DFT results

PBEsol gives a film, in (110) orientation, of GeSi$_{5}$W$_{3}$ (~9 Å thick, outermost Ge replaced by Sn) an average distance from each atom to its closest neighbor of 2.529 Å, an out-of-plane distance between the outermost atoms of 8.224 Å and a shortest interatomic distance between a substituted site and the remainder of the film of 2.742 Å.

r2SCAN predicts that MnP-type palladium monogermanide(1 1 0) surface (4.5-Å-thick slab) has an average distance from each atom to its closest neighbor of 2.443 Å, a slab thickness between the outermost nuclei of 3.701 Å and a shortest interatomic distance of 2.399 Å.

r2SCAN gives AgAlSr$_{2}$(0 1 0) surface (No. 11) (9.3-Å-thick slab) an average distance from each atom to its closest neighbor of 2.953 Å, a slab thickness between the outermost nuclei of 7.131 Å and a shortest interatomic distance of 2.543 Å.

PBEsol predicts that the (0001) surface plane of diiron trioxide (Fe$_{2}$O$_{3}$) (No. 167) (6.6-Å-thick slab) has an average distance from each atom to its closest neighbor of 1.847 Å, a slab thickness between the outermost nuclei of 5.153 Å and a shortest interatomic distance of 1.813 Å.

r2SCAN predicts that the (0001) surface of Ta4Nb3 (R-3m) (13.2 Å film) has an average distance from each atom to its closest neighbor of 2.722 Å, a slab thickness between the outermost nuclei of 11.60 Å and a shortest interatomic distance of 2.531 Å.

r2SCAN gives Ag$_{3}$Al$_{7}$(1 1 0) surface (No. 12) (8.7-Å-thick slab) an average distance from each atom to its closest neighbor of 2.723 Å, a slab thickness between the outermost nuclei of 7.666 Å and a shortest interatomic distance of 2.694 Å.

PBEsol predicts that Co$_{3}$La$_{2}$Ru(10-10) surface (No. 194) (4.4-Å-thick slab) has an average distance from each atom to its closest neighbor of 2.516 Å, a slab thickness between the outermost nuclei of 3.469 Å and a shortest interatomic distance of 2.253 Å.

HSE06 predicts that the (110) surface of MgCdSSe (Pmn21) (10.8 Å film) has an average distance from each atom to its closest neighbor of 2.464 Å, a slab thickness between the outermost nuclei of 9.113 Å and a shortest interatomic distance of 2.328 Å.

r2SCAN gives Ge$_{2}$Hf$_{3}$SiTi$_{3}$(10-10) surface (No. 189) (18.1-Å-thick slab) an average distance from each atom to its closest neighbor of 2.645 Å, a slab thickness between the outermost nuclei of 16.57 Å and a shortest interatomic distance of 2.514 Å.

r2SCAN predicts that the (010) surface of Mo2C (Pnnm) (7.8 Å film) has an average distance from each atom to its closest neighbor of 2.073 Å, a slab thickness between the outermost nuclei of 6.394 Å and a shortest interatomic distance of 2.018 Å.

PBEsol gives the (110) surface of Sc4CoNi3 (P4/mmm) (4.4 Å film) an average distance from each atom to its closest neighbor of 2.449 Å, a slab thickness between the outermost nuclei of 2.356 Å and a shortest interatomic distance of 2.420 Å.

PBEsol predicts that a (100) film of Lu2Ni2In (about 7 Å thick, with Sc for the outermost Lu) has an average distance from each atom to its closest neighbor of 2.552 Å, an out-of-plane distance between the outermost atoms of 5.546 Å and a shortest interatomic distance between a substituted site and the remainder of the film of 2.484 Å.

r2SCAN predicts that TaW$_{6}$(10-10) surface (No. 148) (3.4-Å-thick slab) has an average distance from each atom to its closest neighbor of 2.523 Å, a slab thickness between the outermost nuclei of 2.591 Å and a shortest interatomic distance of 2.436 Å.

r2SCAN gives InNb$_{8}$(1 1 0) surface (No. 139) (6.9-Å-thick slab) an average distance from each atom to its closest neighbor of 2.787 Å, a slab thickness between the outermost nuclei of 4.857 Å and a shortest interatomic distance of 2.766 Å.

r2SCAN gives Ir$_{2}$Mg$_{2}$Sr(1 0 0) surface (No. 139) (8.7-Å-thick slab) an average distance from each atom to its closest neighbor of 2.621 Å, a slab thickness between the outermost nuclei of 6.801 Å and a shortest interatomic distance of 2.394 Å.

r2SCAN predicts that AgInTi(11-20) surface (No. 194) (4.6-Å-thick slab) has an average distance from each atom to its closest neighbor of 2.891 Å, a slab thickness between the outermost nuclei of 2.894 Å and a shortest interatomic distance of 2.867 Å.